Computed values

Q: What does r2SCAN give for the Si(001) surface (H-terminated 5.4 Å slab) (remark: doubtful: it includes the strain energy of another functional's geometry)?
A: The surface energy relative to the bulk and H2 molecules is 0.520 J/m².

Task: estimate the PBEsol result for the Ge2Sn(100) surface (C2/m, #12) (H-terminated 12.6 Å slab).
Answer: surface energy relative to the bulk and H2 molecules 0.458 J/m²

Q: What does r2SCAN give for the ordered Si0.5Ge0.5(100) surface (Iba2, #45) (H-terminated 10.2 Å slab)?
A: The surface energy relative to the bulk and H2 molecules is 0.134 J/m².

Q: What does LDA give for the diamond cubic Sn(110) surface (H-terminated 4.7 Å slab) (remark: doubtful: it includes the strain energy of another functional's geometry)?
A: The surface energy relative to the bulk and H2 molecules is 0.388 J/m².

Q: What does SevenNet-l3i5 (machine-learned potential) give for the Ge(001) surface (H-terminated 5.7 Å slab)?
A: The surface energy relative to the bulk and H2 molecules is 0.715 J/m².

Task: estimate the PBEsol result for the Ge3Si2Sn(100) surface (I-4m2, #119) (H-terminated 6.1 Å slab).
Answer: surface energy relative to the bulk and H2 molecules 0.292 J/m²

Task: estimate the r2SCAN result for the ordered Si0.5Ge0.5C(100) surface (P-4m2, #115) (H-terminated 4.7 Å slab).
Answer: surface energy relative to the bulk and H2 molecules -0.192 J/m²

Q: What does SevenNet-l3i5 (machine-learned potential) give for the Ge2Si3Sn(11-20) surface (P3m1, #156) (H-terminated 8.1 Å slab)?
A: The surface energy relative to the bulk and H2 molecules is 0.318 J/m².

Task: estimate the PBE result for the ordered Si0.5Ge0.25Sn0.25(11-20) surface (P3m1, #156) (H-terminated 6.2 Å slab).
Answer: surface energy relative to the bulk and H2 molecules 0.202 J/m²

Q: What does PBE give for the Si5Sn(11-20) surface (P3m1, #156) (H-terminated 6.0 Å slab)?
A: The surface energy relative to the bulk and H2 molecules is 0.087 J/m².

Q: What does LDA give for the (110) surface of SnGe5 (C2/m) (7.9 Å film, hydrogen-capped) (remark: doubtful: it includes the strain energy of another functional's geometry)?
A: The surface energy relative to the bulk and H2 molecules is 0.336 J/m².

Task: estimate the PBEsol result for the 2H-CSi(11-20) surface (P6_3mc, #186) (H-terminated 6.2 Å slab).
Answer: surface energy relative to the bulk and H2 molecules 0.001 J/m²

Q: What does PET-OMat-S (machine-learned potential) give for the ordered Ge0.25Si0.75(11-20) surface (P3m1, #156) (H-terminated 3.9 Å slab)?
A: The surface energy relative to the bulk and H2 molecules is 0.119 J/m².

Task: estimate the PET-OMAD-S (machine-learned potential) result for the (010) surface of SnGeSi4 (Cm) (6.0 Å film, hydrogen-capped).
Answer: surface energy relative to the bulk and H2 molecules 0.193 J/m²

Q: What does r2SCAN give for the (100) surface of Ge3Si (P-4m2) (13.9 Å film, hydrogen-capped) (remark: doubtful: it includes the strain energy of another functional's geometry)?
A: The surface energy relative to the bulk and H2 molecules is 0.308 J/m².

Q: What does PET-MAD-S 1.6 (machine-learned potential) give for the ordered Sn0.25Si0.75(010) surface (Fmm2, #42) (H-terminated 9.6 Å slab)?
A: The surface energy relative to the bulk and H2 molecules is 0.383 J/m².

Task: estimate the LDA result for the (0001) surface of lonsdaleite (C) (P63/mmc) (6.2 Å film, hydrogen-capped) (remark: doubtful: it includes the strain energy of another functional's geometry).
Answer: surface energy relative to the bulk and H2 molecules -1.124 J/m²

Task: estimate the MACE-MPA-0 (machine-learned potential) result for the ordered Sn0.25Ge0.75(11-20) surface (R3m, #160) (H-terminated 8.4 Å slab).
Answer: surface energy relative to the bulk and H2 molecules 0.321 J/m²

Task: estimate the MACE-MPA-0 (machine-learned potential) result for the (001) surface of Ge2Si3 (C2/m) (10.6 Å film, hydrogen-capped).
Answer: surface energy relative to the bulk and H2 molecules 0.293 J/m²

Task: estimate the PBEsol result for the Si2Sn(010) surface (Imm2, #44) (H-terminated 18.6 Å slab) (remark: doubtful: it includes the strain energy of another functional's geometry).
Answer: surface energy relative to the bulk and H2 molecules 0.327 J/m²

Q: What does MACE-MPA-0 (machine-learned potential) give for the (100) surface of SnGe4 (C2/m) (6.1 Å film, hydrogen-capped)?
A: The surface energy relative to the bulk and H2 molecules is 0.404 J/m².

Q: What does MACE-MPA-0 (machine-learned potential) give for the wurtzite CSn(10-10) surface (P6_3mc, #186) (H-terminated 12.3 Å slab)?
A: The surface energy relative to the bulk and H2 molecules is -0.555 J/m².